outward nitrogen transport at the (100)-oriented copper surface, the most weakly bound atom of an adsorbed layer of 5.1 N atoms/nm² (3 per cell), with the others left on the surface, from its most stable site 2.15 to 4.3 Å deep to that up to 2.15 Å deep by RPBE on rescaled rev-vdW-DF2 geometries (remark: not checked against measurements) => overall energy barrier without zero-point correction 0.99 eV
outward fluorine transport at the (110)-oriented tungsten surface, the most weakly bound atom of an adsorbed layer of 10.5 F atoms/nm² (6 per cell), with the others left on the surface, from its most stable site up to 2.15 Å deep to that on the surface by rev-vdW-DF2 (remark: not checked against measurements; the saddle leads to a state with another adatom moved) => overall energy barrier without zero-point correction 0.12 eV, zero-point vibrational energy (ZPVE) correction to the barrier height -0.02 eV, pre-exponential factor at 300 °C 5.9e+12 s⁻¹
(0001) surface of LaF3, ligand transfer F* + AlCl(CH3)2 → CH3* + AlFCl(CH3), which hands CH3 to a top La atom (originally bonded to 9 F; already with 1 CH3 in place of as many F), 1.33 nm² cell by ωB97M-V//r2SCAN+rVV10 (remark: r2SCAN+rVV10 missed its lab check on barriers; a higher saddle may lie on the way; a lower path may exist; the ligand ends on another atom) => overall activation energy with desorption included, taken as the largest climb from any state to a later one 2.86 eV
inward diffusion of F at the Si-terminated hexagonal MoSi2(10-11) surface, the most weakly bound atom of an adsorbed layer of 9.8 F atoms/nm² (7 per cell), with the others left on the surface, from its most stable site up to 2.15 Å deep to that 2.15 to 4.3 Å deep by RPBE on rescaled rev-vdW-DF2 geometries (remark: not checked against measurements; a whole plane shifted sideways, so it may depend on the slab's size) => overall energy barrier without zero-point correction 1.03 eV
Ge(001) surface with a 2×1 surface unit cell and H termination, reaction GeH3(g) + H* → GeH4(g) (abstraction by a radical) at a surface Ge atom, 2.56 nm² cell by HSE06-D3(BJ)//r2SCAN+rVV10 (remark: r2SCAN+rVV10 missed its lab check on barriers; no saddle was found; the barrier from the intact adsorbed state is unknown) => overall reaction barrier, maximum energy rise from any state to a subsequent state, including product desorption 0.35 eV
inward diffusion of B at the Rh(110) surface, 1.6 B atoms/nm², from its most stable site up to 2.15 Å deep to that 2.15 to 4.3 Å deep by rev-vdW-DF2 (remark: not checked against measurements; a host atom moved far off its site) => overall energy barrier without zero-point correction 2.11 eV, zero-point vibrational energy (ZPVE) correction to the barrier height 0 eV, pre-exponential factor at 300 °C 4.6e+12 s⁻¹
hydroxylated cubic bixbyite Y2O3(111) with 3.1 bridging OH groups per nm², reaction OH* + aniline → NHPh* + H2O (surface group's replacement), 1.94 nm² cell by RPBE//r2SCAN+rVV10 (remark: not checked against measurements; a higher saddle may lie on the way; the path ends above the lowest product, and the step's own rise may be far lower; the product isn't quite the equation's) => overall reaction barrier, maximum energy rise from any state to a subsequent state, including product desorption 1.49 eV
inward diffusion of N at the Si/Ti-terminated TiSi(210) surface, axes b < c < a, the most weakly bound atom of an adsorbed layer of 5.1 N atoms/nm² (5 per cell), with the others left on the surface, from its most stable site up to 2.15 Å deep to that 2.15 to 4.3 Å deep by BEEF-vdW on rescaled rev-vdW-DF2 geometries (remark: not checked against measurements) => overall energy barrier without zero-point correction 1.68 eV
outward migration of atomic nitrogen at the silicon-terminated (10-12) surface of TaSi2, the most weakly bound atom of an adsorbed layer of 4.9 N atoms/nm² (5 per cell), with the others left on the surface, from its most stable site up to 2.15 Å deep to that on the surface by RPBE on rescaled rev-vdW-DF2 geometries (remark: not checked against measurements) => overall energy barrier without zero-point correction 0.40 eV
O diffusion into the Al/Ru-terminated RuAl(110) surface, the most weakly bound atom of an adsorbed layer of 5.3 O atoms/nm² (4 per cell), with the others left on the surface, from its most stable site on the surface to that up to 2.15 Å deep by rev-vdW-DF2 (remark: not checked against measurements) => overall energy barrier without zero-point correction 1.53 eV, zero-point vibrational energy (ZPVE) correction to the barrier height -0.02 eV, pre-exponential factor at 300 °C 6e+12 s⁻¹
fluorinated m-HfO2(-111) with 18.3 F/nm², ligand transfer F* + Ga(CH3)3 → CH3* + GaF(CH3)2, which hands CH3 to a top Hf atom (originally bonded to 5 F and 3 O), 1.31 nm² cell by ωB97M-V//r2SCAN+rVV10 (remark: r2SCAN+rVV10 missed its lab check on barriers; a lower path may exist; a more strongly bound state lies off this path; the starting site has a lower form; the surface is metastable, as it has a lower form) => overall activation energy with desorption included, taken as the largest climb from any state to a later one 1.57 eV
(01-12) surface of InF3, ligand transfer F* + AlCl(CH3)2 → CH3* + AlFCl(CH3), which hands CH3 to a top In atom (originally bonded to 6 F), 1.17 nm² cell by r2SCAN+rVV10 (remark: this method missed its lab check on barriers; a more strongly bound state lies off this path) => overall activation energy with desorption included, taken as the largest climb from any state to a later one 1.86 eV
hydroxylated α-Al2O3(0001), with 15.3 bridging OH per nm², reaction O-H* + MgCp2 → O-Mg(C5H5)* + CpH (first ligand exchange), 1.37 nm² cell by ωB97M-V//r2SCAN+rVV10 (remark: r2SCAN+rVV10 missed its lab check on barriers; a higher saddle may lie on the way; the path ends above the lowest product, and the step's own rise may be far lower) => overall reaction barrier, maximum energy rise from any state to a subsequent state, including product desorption 0.91 eV
ZnF2(110) plus one ZnF2 unit, ligand transfer F* + Sn(acac)2 → acac* + SnF(acac), which hands acac to the added Zn atom (originally bonded to 5 F), 1.65 nm² cell by RPBE//r2SCAN+rVV10 (remark: r2SCAN+rVV10 missed its lab check on barriers; a higher saddle may lie on the way; a lower path may exist; a more strongly bound state lies off this path; the saddle covers only a later part of the step) => overall activation energy with desorption included, taken as the largest climb from any state to a later one 0.35 eV
Ni(111) at a terrace loading of 1.2 I/nm², etch step *NiI + *I → NiI2(g) (the Ni is an adatom, and takes I from the terrace), 0.83 nm² cell by rev-vdW-DF2//r2SCAN+rVV10 (remark: not checked against measurements; the open-shell product is less sure) => overall activation energy with desorption included, taken as the largest climb from any state to a later one 4.08 eV
(100) surface of HfF4, ligand transfer F* + SiCl(CH3)3 → Cl* + SiF(CH3)3, which hands Cl to a top Hf atom (originally bonded to 6 F), 1.52 nm² cell by RPBE//r2SCAN+rVV10 (remark: r2SCAN+rVV10 missed its lab check on barriers; a more strongly bound state lies off this path) => overall activation energy with desorption included, taken as the largest climb from any state to a later one 1.06 eV
(101) surface of α-cristobalite SiO2 with 4.9 Q³ silanols per nm², reaction O-H* + La(iPrCp)3 → O-La(iPrCp)2* + iPrCpH (first ligand exchange), 1.63 nm² cell by RPBE//r2SCAN+rVV10 (remark: r2SCAN+rVV10 missed its lab check on barriers; the path ends above the lowest product, and the step's own rise may be far lower) => effective barrier with desorption included (largest climb from any state to a later one along the reaction path) 1.21 eV
out-diffusion of fluorine at the Al-terminated (001) surface of θ-CuAl2, the most weakly bound atom of an adsorbed layer of 5.5 F atoms/nm² (4 per cell), with the others left on the surface, from its most stable site up to 2.15 Å deep to that on the surface by rev-vdW-DF2 (remark: not checked against measurements; the saddle leads to a state with another adatom moved) => overall energy barrier without zero-point correction 0.61 eV, zero-point vibrational energy (ZPVE) correction to the barrier height -0.03 eV
Nb(110) at a terrace loading of 3.3 Cl/nm², etch step *NbCl3 + *Cl → NbCl4(g) (the Nb is an adatom, and takes Cl from the terrace), 1.23 nm² cell by RPBE//r2SCAN+rVV10 (remark: not checked against measurements; a higher saddle may lie on the way; the open-shell product is less sure; the saddle may be that of another motion) => overall activation energy with desorption included, taken as the largest climb from any state to a later one 3.07 eV
amorphous HfOF2, ligand transfer F* + SiCl2(CH3)2 → Cl* + SiFCl(CH3)2, which hands Cl to a top Hf atom (originally bonded to 6 F), 1.39 nm² cell by rev-vdW-DF2//r2SCAN+rVV10 (remark: r2SCAN+rVV10 missed its lab check on barriers; a more strongly bound state lies off this path; one site of one small amorphous model; the barrier may be largely the molecule's release from another site) => overall activation energy with desorption included, taken as the largest climb from any state to a later one 0.94 eV
fivefold site on the (100) surface of ScF3, ligand transfer F* + SiCl2(CH3)2 → Cl* + SiFCl(CH3)2, which hands Cl to a top Sc atom (originally bonded to 5 F), 1.62 nm² cell by r2SCAN+rVV10 (remark: this method missed its lab check on barriers; a more strongly bound state lies off this path) => overall activation energy with desorption included, taken as the largest climb from any state to a later one 0.68 eV
outward diffusion of H at the Pt(111) surface, the most weakly bound atom of an adsorbed layer of 10.6 H atoms/nm² (5 per cell), with the others left on the surface, from its most stable site 2.15 to 4.3 Å deep to that up to 2.15 Å deep by BEEF-vdW on rescaled rev-vdW-DF2 geometries (remark: not checked against measurements) => overall energy barrier without zero-point correction 0.06 eV
hydroxylated anatase TiO2(001), with 4.7 terminal OH per nm², etch step *Ti + *OH + HCl(g) → *Ti-Cl + H2O(g) (HCl turning OH into H2O), 1.28 nm² cell by ωB97M-V//r2SCAN+rVV10 (remark: not checked against measurements; a better way to the gas may need less) => overall activation energy with desorption included, taken as the largest climb from any state to a later one 1.63 eV
hydroxyl-terminated β-Ga2O3(010), 5.8 terminal OH and 5.8 bridging OH per nm², reaction OH* + N2H4 → NHNH2* + H2O (surface group's replacement), 1.37 nm² cell by r2SCAN+rVV10 (remark: not checked against measurements; the barrier may be largely the molecule's release from another site; the path ends above the lowest product, and the step's own rise may be far lower) => overall reaction barrier, maximum energy rise from any state to a subsequent state, including product desorption 2.20 eV